At the r2SCAN+rVV10 level, body-centered tetragonal In (110) on α-V3S (110) shows an ideal work of separation of 2.02 J/m^2, a shortest distance across the interface of 2.75 Å and a ΔΦ (film relative to the substrate) of 0.529 eV.
At the r2SCAN+rVV10 level, orthorhombic Ir2Si (010) on tetragonal InGaSb2 (100) [zincblende (110)] shows a shortest distance across the interface of 2.43 Å and a dipole potential step across the interface of 1.06 eV.